crystal	space group	theory	result
YNb<sub>2</sub>Fe<sub>2</sub>	#139	r²SCAN	avg. Bader charge (Y) 1.63 e; avg. Bader charge (Nb) 0.45 e; avg. Bader charge (Fe) -1.26 e
Sc6Al2CO	Fm-3m	r²SCAN	avg. Bader charge (Sc) 1.43 e; avg. Bader charge (Al) -2.27 e; avg. Bader charge (C) -2.42 e; avg. Bader charge (O) -1.58 e
SrGa<sub>2</sub>O<sub>4</sub>	#4	r²SCAN	avg. Bader charge (Sr) 1.66 e; avg. Bader charge (Ga) 1.91 e; avg. Bader charge (O) -1.37 e
AuTlSb	#33	r²SCAN+rVV10	avg. Bader charge (Au) -0.61 e; avg. Bader charge (Tl) 0.36 e; avg. Bader charge (Sb) 0.25 e
BiInNbO<sub>6</sub>	#102	r²SCAN	avg. Bader charge (Bi) 2.28 e; avg. Bader charge (In) 2.03 e; avg. Bader charge (Nb) 2.88 e; avg. Bader charge (O) -1.20 e
Mg<sub>2</sub>CuSi<sub>2</sub>	#12	r²SCAN	avg. Bader charge (Mg) 1.61 e; avg. Bader charge (Cu) -0.69 e; avg. Bader charge (Si) -1.27 e
Ta<sub>4</sub>Nb<sub>4</sub>Au	#139	r²SCAN	avg. Bader charge (Ta) 0.20 e; avg. Bader charge (Nb) 0.20 e; avg. Bader charge (Au) -1.60 e
HfFeGe	I4/mmm	r²SCAN	avg. Bader charge (Hf) 1.44 e; avg. Bader charge (Fe) 0.04 e; avg. Bader charge (Ge) -1.48 e
VCo<sub>3</sub>	#194	r²SCAN	avg. Bader charge (V) 1.10 e; avg. Bader charge (Co) -0.37 e
Au3Zn4Ga	P4/mmm	r²SCAN	avg. Bader charge (Au) -0.66 e; avg. Bader charge (Zn) 0.45 e; avg. Bader charge (Ga) 0.17 e
Ca2Pt4Zn3In	P-4m2	r²SCAN	avg. Bader charge (Ca) 1.48 e; avg. Bader charge (Pt) -1.13 e; avg. Bader charge (Zn) 0.33 e; avg. Bader charge (In) 0.61 e
PbSn<sub>5</sub>Br<sub>12</sub>	#12	r²SCAN+rVV10	avg. Bader charge (Pb) 1.19 e; avg. Bader charge (Sn) 1.18 e; avg. Bader charge (Br) -0.59 e
Na2TlHgCl6	R3	r²SCAN+rVV10	avg. Bader charge (Na) 0.89 e; avg. Bader charge (Tl) 1.04 e; avg. Bader charge (Hg) 0.95 e; avg. Bader charge (Cl) -0.63 e
Li<sub>3</sub>AlAs<sub>2</sub>	#72	r²SCAN	avg. Bader charge (Li) 0.88 e; avg. Bader charge (Al) 1.99 e; avg. Bader charge (As) -2.31 e
CrFe14Co	Cmmm	r²SCAN	avg. Bader charge (Cr) 0.48 e; avg. Bader charge (Fe) -0.01 e; avg. Bader charge (Co) -0.29 e
Y<sub>5</sub>Rh<sub>2</sub>Ga	#140	r²SCAN	avg. Bader charge (Y) 1.39 e; avg. Bader charge (Rh) -2.30 e; avg. Bader charge (Ga) -2.31 e